Calculated properties

Ba5Sb2O10 [Cmc2_1]
functional: hybrid DFT (HSE06)
theoretical bandgap energy: 4.36 eV

AsSe2 [C2/m]
functional: r²SCAN+rVV10
average volume per atom: 24.9 Å^3/atom

SrNi12B6 [R-3m]
functional: DFT (r2SCAN)
average Bader charge of Sr: 1.42 e
average Bader charge of Ni: 0.02 e
average Bader charge of B: -0.28 e

Rb3U3GeSe8 [R-3m]
functional: r²SCAN+rVV10
average volume per atom: 32.4 Å^3/atom

Mn3Pt [I4/mmm]
functional: DFT (r2SCAN)
formation enthalpy: -0.48 eV/atom

Pt12Si5 [I4/m]
functional: DFT (r2SCAN)
D(E_F) with spin-orbit interaction: 0.38 per eV per atom
cohesion energy calculated with SO coupling: 5.54 eV/atom

AgZnCrF6 [P-31c]
functional: hybrid DFT (HSE06)
theoretical lowest direct bandgap: 4.64 eV

ordered RbZnSb0.5As0.5 [P-6m2]
functional: r²SCAN+rVV10
average volume per atom: 30.4 Å^3/atom

ScZr2 [Cmcm]
functional: DFT (r2SCAN)
main component V_zz of the EFG tensor at Sc: -1.48 ×10²¹ V/m²
electric field gradient asymmetry η at the scandium nucleus: 0.97
Sc NQCC (absolute value): 7.85 MHz
position of the highest-frequency peak in the scandium NQR spectrum: 1.51 MHz

Ir5ZnAl4 [P4/mmm]
functional: DFT (r2SCAN)
unscreened free-carrier plasma energy ħω_p: 4.95 eV
smallest principal value of unscreened ħω_p: 4.61 eV
position of the lowest plasmon resonance: 23.88 eV
solar absorptance of an opaque sample: 47 %
luminous transmittance of a 10 nm thick film: 32 %
width of the hyperbolic region: 0.00 eV

Sr2CuGe3 [Fmmm]
functional: DFT (r2SCAN)
G-modulus: 45.9 GPa
elastic modulus: 109 GPa
Poisson's ratio ν: 0.19
density ρ: 5.29 g/cm³
bulk modulus of elasticity: 56.5 GPa
universal elastic anisotropy (A_U): 0.40

La4Si2O7S3 [I4_1/amd]
functional: r²SCAN + SOC
spin splitting ΔE_VB: 0.00 meV
linear-in-k valence-band spin-splitting parameter: 0.00 eV Å
conduction-band spin splitting Δ_c: 0.00 meV
SOC-induced spin-splitting parameter α (conduction band): 0.00 eV Å

Cu3Ga2(SeO3)6 [P2_1/c]
functional: r²SCAN+U
largest sphere-integrated spin magnetisation: 0.72 μ_B
average spin splitting within 1 eV below the valence band maximum: 0.013 eV
average spin splitting within 1 eV above the conduction band minimum: 0.003 eV
energy of the most stable non-altermagnetic spin configuration with respect to the most stable altermagnetic one: 0.0 meV per magnetic atom

C10H8Er2N4O14S [C2/c]
functional: r²SCAN+rVV10 shifted to the HSE06 gap
n(0): 1.72
electronic dielectric constant: 2.95
index of refraction at 589 nm: 1.75
optical anisotropy Δn in the long-wavelength limit: 0.262
double refraction for 589 nm light: 0.291
V_d: 29

MnPd2Ag [P4/mmm]
functional: DFT (r2SCAN)
compression modulus: 137 GPa

Rb2Cu3NpF12 [C2]
functional: hybrid DFT (HSE06)
theoretical lowest direct bandgap: 3.94 eV

C18H14BrNO2 [P-1]
functional: r²SCAN+rVV10
average Bader charge of C: 0.16 e
average Bader charge of H: 0.06 e
average Bader charge of O: -1.16 e
average Bader charge of N: -1.24 e
average Bader charge of Br: -0.09 e

Ti3TaFe8 [R3m]
functional: DFT (r2SCAN)
relative change in magnetic moment per unit volumetric strain, (dM/M)/(dV/V): 1.30
bulk modulus of elasticity: 159 GPa

FeAs4 [C2/m]
functional: r²SCAN + SOC
spin splitting ΔE_VB: 0.00 meV
linear-in-k valence-band spin-splitting parameter: 0.00 eV Å
conduction-band spin splitting Δ_c: 0.00 meV
SOC-induced spin-splitting parameter α (conduction band): 0.00 eV Å

SnNbSe2 [P-6m2]
functional: DFT (r2SCAN)
compression modulus: 65 GPa

YMgGa4 [Immm]
functional: DFT (r2SCAN)
(ρλ)_max (worst transport axis): 24.6 ×10⁻¹⁶ Ω m²

CuNb2Te4 [P3m1]
functional: r²SCAN+rVV10
Cu 3d PDOS at E_F (states/eV/Cu atom): 0.076
Nb 4d PDOS at E_F (states/eV/Nb atom): 1.24
Te 5s PDOS at E_F (states/eV/Te atom): 0.010
Te 5p PDOS at E_F (states/eV/Te atom): 0.15

Ag2CdGeTe2Se2 [Fmm2]
functional: r²SCAN+rVV10
Ag 4d electron count per atom (filled states): 9.8
occupied Ag 4d band centre relative to E_F: -3.99 eV
Cd 4d electron count per atom (filled states): 10
occupied Cd 4d band centre relative to E_F: -9.00 eV
Ge 4s electron count per atom (filled states): 1.4
occupied Ge 4s band centre relative to E_F: -9.97 eV

K2PbSnS4 [Pmn2_1]
functional: r²SCAN+rVV10
NN Sn–S separation: 2.39 angstrom
NN Pb–S separation: 2.59 angstrom
NN K–S separation: 3.04 angstrom